Simulation summary

r2SCAN on r2SCAN+rVV10 geometries predicts that a free-standing (101) film of 4 cation layers cut from polar orthorhombic (Pca21) Hf0.5Zr0.5O2 (polar axis c, Hf and Zr in alternate planes, 1×2 cell, with 1 × (O²⁻ added on the positive face and O²⁻ taken off on the negative face) per 74 Å² cell) (remark: not checked against measurements; the bare film is only metastable; it may have no barrier to the lower form; only metastable) has a (E − E_bare)/N for N charge pairs placed on the film's surfaces of -0.647 eV.
LDA on r2SCAN+rVV10 geometries predicts that a free-standing (111) film of 5 cation layers cut from polar orthorhombic (Pca21) HfO2 (polar axis c, with 1 × (O replaced by N on the positive face and O replaced by F on the negative face) per 45 Å² cell) (remark: not checked against measurements) has an energy change from the bare film (per pair of charges put on the faces, taking up HF and NH3 and giving off H2O, negative if favorable) of -0.111 eV and a vacuum level offset ΔE_vac (positive polar face minus negative polar face) of -0.31 eV.
PBEsol on r2SCAN+rVV10 geometries gives a slab model of the orthorhombic Pca21 ZrO2 (001) surface (free-standing, 6 cation layers) (polar axis c, with 1 HCl taken up on each face per 27 Å² cell, faces named by its polarization as cut) (remark: not checked against measurements; the film left that phase as it relaxed, and what it became depends on the search; rough, as the bare film leaves this phase) an energy of adsorption on the initially bare film, per HCl (negative when energetically favoured) of -1.902 eV.